clean C54-TiSi2(001), N atom (bonded to 2 C and Si, and to Ti of the surface) of intact adsorbed SiMe2(NMe2)2, surface coverage 0.64 nm⁻²
functional: PBEsol ΔSCF on r2SCAN+rVV10 geometries
remark: not checked against measurements; the thin slab distorts; the surface is metastable, as it has a lower form; the hole is probably overscreened in this small cell
ΔBE(N 1s) vs. N bonded to 2 C and Si in Me2Si(NMe2)2(g) after adding Φ of the adsorbate-free surface: 0.04 eV

Σ15 (5-12)[11-2] symmetric tilt grain boundary in diamond-cubic C
functional: PBEsol
remark: not checked against measurements; a lower structure may exist
ideal work of separation: 6.15 J/m²